crystal & functional & result \\
\hline
P-1 Mg2V2O7(001)/R-3m Sr3V2O8(0001) heterojunction & r2SCAN+rVV10 with HSE06 band edges & VBO (Mg2V2O7 − Sr3V2O8) -1.28 eV; CBO (Mg2V2O7 − Sr3V2O8) -2.29 eV \\
P21/c Ca3WO6(010) deposited on P21/c La2Si2O7(011) & r2SCAN+rVV10 & work of separation 1.49 J/m2; shortest film–substrate distance 2.26 Å; interfacial dipole shift 2.80 eV \\